Simulation summary

r2SCAN meta-GGA gives TaRhCu2Ni2 (#44) a mass per unit volume of 11.95 g/cc, a mean nearest-neighbour distance of 2.464 Å, an a-axis length of 4.680 Å, a lattice parameter b of 4.726 Å, a unit cell dimension c of 6.637 Å and an avg. NN distance at the Ta site (16 neighbors) of 2.787 Å.
DFT (PBEsol) gives RuCuAl (#74) (+0.5% uniaxial strain along [001]) a mean atomic volume of 12.8 Å³ per atom.
DFT (PBEsol) gives La4SiSbTe2 (#74) a mean atomic volume of 32.0 Å³ per atom.
HSE06 hybrid DFT gives Ga2Al4N3P3 (#156) an E_f of -0.63 eV atom⁻¹.
r2SCAN meta-GGA predicts that TaVO4 (#31) (on the lattice of TaNbO4) has a total magnetic moment per atom of 0.33 μ_B/atom.
r2SCAN meta-GGA gives TiNbPt3Al3 (#25) a mass per unit volume of 10.91 g/cc, a mean nearest-neighbour distance of 2.668 Å, an a-axis length of 2.844 Å, a lattice parameter b of 4.472 Å, a unit cell dimension c of 9.659 Å and an avg. NN distance at the Pt site (14 neighbors) of 2.967 Å.
SevenNet-l3i5 (machine-learned potential) predicts that Ga2CS (#122) has a mean atomic volume of 16.2 Å³ per atom.
r2SCAN meta-GGA predicts that Hf3CoNi2Si3 (#156) has an a-axis length of 3.938 Å, a unit cell dimension c of 10.81 Å, a mass per unit volume of 9.109 g/cc, a mean nearest-neighbour distance of 2.435 Å, a minimum first-shell distance around Ni of 2.412 Å and a longest Ni bond length in the first coordination shell of 3.206 Å.
DFT (PBEsol) gives HfTi2Cr2N5 (R3m) (R3m order with 20% unlike pairs) a density of states N(E) averaged over approximately EF ± 0.4 eV of 0.474 states/eV per atom, a spin polarisation in the vicinity of the Fermi level of 23.17 %, a maximum site-projected spin moment of 2.167 Bohr magnetons and a ΔE vs. R-3m order of 25.80 meV/atom.
r2SCAN meta-GGA gives CoNi2Ga (#123) (-3% biaxial strain in the (001) plane) an ε⊥ (normal to the (001) plane) of 3.637 %.
DFT (PBEsol) predicts that RbNbCl6 (#12) (remark: doubtful: it relaxed to a cell whose proportions differ from the given one's by over 8%) has a polycrystalline shear wave velocity of 1.282 km s⁻¹ and an elastic Debye temperature θD of 140.6 K.
HISS gives HfPtMn (#107) a calculated band-gap energy of 0.00 eV.